compound	system	theory	remark	TS energy relative to separated reactants [eV]	energy barrier with respect to the adsorbed state [eV]	adsorbed-product state energy with respect to the isolated reactants [eV]	reaction energy between isolated reactants and isolated products [eV]
unpassivated (010)-oriented NiSi (Pnma axes, with b the smallest lattice constant)	reaction [C6H5N]H* + Hf(NMe2)4 → [C6H5N]Hf(NMe2)3* + HNMe2 (Hf(NMe2)4 = tetrakis(dimethylamido)hafnium) at a full inhibitor layer of aniline (bound by aniline → C6H6N* + H*; 2.7 per nm²), less one molecule per cell,, cell footprint 1.13 nm²	rev-vdW-DF2//r²SCAN+rVV10	not checked against measurements; the slab has a lower form	-0.43	0.57	-1.20	-1.39